First-principles data

[rev-vdW-DF2] reaction Ru(CH2CHCHCH2)(PhEt)* → Ru(cyclo[C(CH2CH2)CHCHCHCHCH])(CH2CHCHCH2)* + H* on Ru(10-15) precovered with 5.9 O per nm², 1.69 nm² cell, PhEt: ethylbenzene (remark: this method missed its lab check on clean surfaces' barriers; the layer rearranges into a higher form than its reference, and a lower one may exist; the search may have missed a lower arrangement of the layer; it binds differently on the clean surface): ΔΔE_TS (covered − clean, each vs. gas phase) = 1.47 eV